Calculations on Mo (bcc) sigma-5 (310)[001] symmetric tilt boundary containing In (solute coverage of one atom per 0.78 nm²) with DFT (r2SCAN) (remark: not checked against measurements) yield a surface binding energy of the solute relative to a substitutional site in bulk Mo, negative for binding, at the most stable site on either fracture surface of -2.78 eV.